DFT results

With DFT (r2SCAN), we obtain for Y2Cu2Si (C2/c) an intraband plasma frequency of 2.38 eV, a square root of the mean-square Fermi velocity of 2.63 ×10⁵ m/s, a product of electrical resistivity ρ and carrier mean free path λ of 25.0 ×10⁻¹⁶ Ω m², a lowest plasma frequency ω$_p$ of 2.13 eV, a maximum plasma energy ħω_p of 2.79 eV and a ρλ product along the best axis of 19.5 ×10⁻¹⁶ Ω m².